Simulation summary

| crystal | space group | method | birefringence | index of refraction | lab value |
|---|---|---|---|---|---|
| cubic ordered CdTe<sub>0.25</sub>Se<sub>0.75</sub> | P-43m, #215 | B3LYP, of the electrons alone, at long wavelengths | 0.000 | 2.597 | - |
| SrIn2O4 | Pnma | r²SCAN, of the electrons alone, at long wavelengths | 0.047 | 2.042 | - |
| triclinic Ag<sub>2</sub>HgGeSe<sub>3</sub>S | P1, #1 | r²SCANh, of the electrons alone, at long wavelengths | 0.117 | 2.786 | - |
| tetragonal CuIn<sub>3</sub>Sb<sub>2</sub>Te<sub>2</sub> | P-4m2, #115 | HSEsol, of the electrons alone, at long wavelengths | 0.002 | 3.425 | - |
| monoclinic ZrNF | P2<sub>1</sub>/c, #14 | r²SCAN, of the electrons alone, at long wavelengths | 0.673 | 2.362 | - |
| monoclinic Y<sub>2</sub>MoO<sub>6</sub> | - | r²SCAN+U, of the electrons alone, at long wavelengths | 0.077 | 2.088 | - |
| reidite (ZrSiO<sub>4</sub>) | I4<sub>1</sub>/a, #88 | r²SCAN, of the electrons alone, at long wavelengths | 0.011 | 2.056 | ZrSiO4 (zircon): refractive index 1.923 (at 589 nm, 293 K, birefringent crystal); ZrSiO4 (zircon, I41/amd): size of the birefringence 0.059 (at 589 nm, high type) |
| cubic In<sub>2</sub>Ti<sub>2</sub>O<sub>7</sub> | Fd-3m, #227 | r²SCANh, of the electrons alone, at long wavelengths | 0.000 | 2.360 | - |